PET-OMAD-S (machine-learned potential) predicts that orthorhombic Al3GaC2O2 (space group Fmm2) (uniaxial strain ε = -1.6% along [010]) has a V/N of 11.3 Å³ per atom. N12 gives tetragonal PtZn3 intermetallic (space group I4/mmm) a V/N of 13.9 Å³ per atom. SOGGA predicts that trigonal cadmium strontium arsenide (Cd2SrAs2) (space group P-3m1) has a V/N of 24.8 Å³ per atom. SevenNet-0 (machine-learned potential) gives orthorhombic barium strontium zinc oxide (BaSrZn3O5) (space group Amm2) a V/N of 15.2 Å³ per atom.